Calculated properties

formula, symmetry, functional, remark, result
tetragonal ZrRu4Al3, No. 123, LDA, -, DOS near EF (about ±0.2 eV) 0.717 states/eV per atom
La2Zn2Sn, Immm, r2SCAN, -, ρ_calc 6.840 g cm⁻³; ⟨dNN⟩ 2.881 angstrom; unit cell dimension a 4.370 angstrom; unit-cell parameter b 6.066 angstrom; unit cell dimension c 9.658 angstrom; avg. NN distance at the Zn site (10 neighbors) 3.131 angstrom
PdNiO2, R-3m, PBEsol, -, lowest q = 0 optical phonon frequency ν_opt (minus sign if imaginary) 147.6 cm⁻¹
MgMnNi4Au2N2, I4/mmm, vdW-DF-cx, not the ground state, DOS near EF (about ±0.2 eV) 0.573 states/eV per atom; spin polarisation in the vicinity of the Fermi level -5.08 %; highest spin magnetic moment among all atomic sites 3.124 μB